## Mg14HfAl (Amm2)
r2SCAN results
reflectance at a wavelength of 450 nm: 79 %
reflectance at a wavelength of 550 nm: 79 %
reflectance at a wavelength of 633 nm: 80 %
reflectance at a wavelength of 650 nm: 80 %